Compound  Symmetry  Case  Functional  Remark  Result  measured
orthorhombic La3In5  Cmcm, #63  Ge_In defect (site 3 of 3), 1 in 20  r2SCAN  -  N(E) within ~0.4 eV of EF 0.630 states/eV per atom  -
beta-MoB  Cmcm  -  r2SCAN  -  formation energy from the elements -0.51 eV atom⁻¹  MoB (phase not stated): formation enthalpy -21 kcal/mol (298 K)
orthorhombic Cd2ZnSe3(110)  Cmc21, #36  8.2 Å film  MACE-MPA-0 (machine-learned potential)  -  surface energy per unit area 0.24 J/m^2  -
cubic Ti2C  -  -  HSE06  -  N(E) within ~0.4 eV of EF 0.333 states/eV per atom  -
cubic Zr6AuSn  Pm-3, #200  Cd_Sn defect, 1 in 4  PBEsol  -  N(E) within ~0.4 eV of EF 0.864 states/eV per atom  -
monoclinic Li4SeO5  C2/c, #15  Nb_Se defect, 1 in 4  SCAN  doubtful: it includes the strain energy of another functional's geometry  substitutional energy -4.84 eV  -
tetragonal Pt3Cu2(110)  P4/m, #83  4.3 Å film  r2SCAN  -  work function Φ 5.07 eV  -
cubic Cr3Ir  Pm-3n, #223  Cd_Ir defect, 1 in 8  r2SCAN  -  a-axis length 4.631 Å; mean dopant–neighbour distance over the 12 closest atoms 2.667 Å; relative change in mean atomic volume 1.288 %  -
orthorhombic MgScTiS4  Imma, #74  -  r²SCAN+D3(BJ)  -  N(E) within ~0.4 eV of EF 0.246 states/eV per atom; spin polarization around the Fermi energy 94.22 %; maximum local spin moment 0.842 μ_B  -
monoclinic Pd4Au3Sn2(010)  C2/m, #12  4.1 Å film  HISS  -  calculated electronic band gap 0.00 eV  -
tetragonal Ti2Rh  I4/mmm, #139  In_Rh defect, 5.56% In  mBEEF  -  N(E) within ~0.4 eV of EF 0.579 states/eV per atom  -
hexagonal Ti2MoC2Si  P63mc, #186  neutral Si_C defect (next to 3 Mo and 3 Ti), 48-atom cell, from the pure elements  PET-OMAD-S (machine-learned potential)  -  formation energy E_f 2.95 eV  -
tetragonal KCuH2  I-42d, #122  -  HSE06  -  calculated widest band gap in the vicinity of the Fermi level 3.501 eV; calculated gap between the highest occupied and lowest unoccupied levels 3.501 eV  -
tetragonal Ru3Pt2  I4/mmm, #139  -  PBEsol  -  N(E) within ~0.4 eV of EF 1.075 states/eV per atom  -
double perovskite Sr2GdRuO6  -  neutral Sr_Gd defect, 40-atom cell, from the pure elements  SevenNet-l3i5 (machine-learned potential)  not the ground state  formation energy E_f 2.95 eV  -
zinc-blende ZnS  -  Ir_Zn defect, 1 in 16  HSE06  doubtful: it includes the strain energy of another functional's geometry  substitutional energy 3.34 eV  -